Computed values

Q: What does optB88-vdW//rev-vdW-DF2 give for the elementary step *BCl → *B + *Cl on Rh(100) (remark: the same calculation in rev-vdW-DF2 missed its lab check; the saddle has no imaginary mode on a rigid slab)?
A: The activation barrier from the adsorbed reactant is 0.31 eV.

Q: What does rev-vdW-DF2 give for the reaction chd* → cyclo[CH2CHCHCHCHCH]* + H* on Mo(110) precovered with 2.3 acac per nm² (1.75 nm² cell, acac: acetylacetonate, chd: 1,3-cyclohexadiene) (remark: this method missed its lab check on clean surfaces' barriers; the layer has a lower arrangement that the search missed)?
A: The activation barrier from the adsorbed reactant is 0.24 eV.

Task: estimate the rev-vdW-DF2 result for the reaction AlH(CH3)2* → Al(CH3)2* + H* on Al-terminated RuAl(100) precovered with 2.5 Me-amd per nm² (1.61 nm² cell, Me-amd: N,N'-dimethylacetamidinate) (remark: this method missed its lab check on clean surfaces' barriers).
Answer: activation barrier from the adsorbed reactant 0.95 eV, reverse activation barrier from the separately adsorbed products 0.39 eV and energy of the transition state relative to the gas-phase reactant -0.77 eV

Task: estimate the rev-vdW-DF2 result for the reaction CH3C(CH)NC(CH2)NC(CH2)CH3* → CH3C(CH)NC(CH2)NC(CH2)CH2* + H* on Al/Cu-terminated η2-CuAl(001) (axes b < c < a) (remark: this method missed its lab check).
Answer: activation barrier from the adsorbed reactant 1.04 eV

Q: What does optB88-vdW//rev-vdW-DF2 give for the reaction Co(EtCp)2* → Co(EtCp)* + (EtCp)* on Co(0001) (remark: the same calculation in rev-vdW-DF2 missed its lab check; the path may rise further; only an estimate, as no saddle converged)?
A: The activation barrier from the adsorbed reactant is 1.51 eV and the energy of the transition state relative to the gas-phase reactant is -0.32 eV.

Q: What does optB88-vdW//rev-vdW-DF2 give for the reaction Al(N(CH3)2)2(EtCp)* → Al(N(CH3)2)2* + (EtCp)* on Al-terminated Ni2Al3(10-11) (remark: the same calculation in rev-vdW-DF2 missed its lab check; an adsorbate's ring lies on the surface, and has nearly left its metal)?
A: The activation barrier from the adsorbed reactant is 0.58 eV.

Q: What does optB88-vdW//rev-vdW-DF2 give for the dissociation step *CF3C(O)CC(CF3)O → *CC(CF3)O + *CF3CO on the (100) facet of Ir (remark: the same calculation in rev-vdW-DF2 missed its lab check)?
A: The activation barrier from the adsorbed reactant is 0.95 eV.

Q: What does optB88-vdW//rev-vdW-DF2 give for the reaction Al(Me-amd)Cl* → Al(Me-amd)* + Cl* on Al-terminated NiAl(100) (Me-amd: N,N'-dimethylacetamidinate) (remark: the same calculation in rev-vdW-DF2 missed its lab check)?
A: The activation barrier from the adsorbed reactant is 0.87 eV.